First-principles data

| formula | system | functional | result |
|---|---|---|---|
| gaseous GaMe(Me-amd) | name: (N,N'-dimethylacetamidinato)(methyl)gallium | ωB97X-D3(BJ) | Ga-C distance (center to ligand) 1.994 Å; Ga-N distance (center to ligand) 2.036 Å; C-Ga-N angle 113 degrees; N-Ga-N angle 65 degrees |
| vapor-phase conversion of Ga(CH3)3 and BH3 into GaH(CH3)2 and BH2CH3 by exchange of ligands | - | ωB97X-D3(BJ) | Ga-C distance (reacting bond in the first reactant) 1.97 Å; Ga-C Mayer bond order (reacting bond in the first reactant) 1.03; Hirshfeld charge on the Ga in the first reactant 0.52 e; B-H distance (reacting bond in the second reactant) 1.20 Å; B-H Mayer bond order (reacting bond in the second reactant) 0.98; Hirshfeld charge on the B in the second reactant 0.18 e |
| gaseous GaMeCl2 | - | PBE0-D3(BJ) | Ga-C distance (centre to ligand) 1.930 Å; Ga-Cl distance (centre to ligand) 2.130 Å; intrinsic atomic orbital charge on the central Ga 0.88 e; Bader charge on the central Ga 1.49 e |
| the gas-phase protolysis Ga(CH3)3 + CH3OH → Ga(CH3O)(CH3)2 + CH4 | - | ωB97X-D3(BJ) | Ga-C distance (reacting bond in the first reactant) 1.97 Å; Ga-C Mayer bond order (reacting bond in the first reactant) 1.03; Hirshfeld charge on the Ga in the first reactant 0.52 e; H-O distance (reacting bond in the second reactant) 0.96 Å; H-O Mayer bond order (reacting bond in the second reactant) 0.98 |